Calculations on initially bare Si(111)-(2×2) adatom–rest-atom surface after adsorption of 5.9 HCl per nm² (surface area of 1.53 nm² per cell) with r2SCAN+rVV10 (remark: a rebuilt layer, which a real surface needn't reach; from a provisional projection) yield an average ICOHP of the Cl-Si bonds for added Cl coordinated to 1 Si of -7.27 eV and an ICOBI_avg (Cl–Si) for added Cl with 1 Cl–Si bonds of 0.89.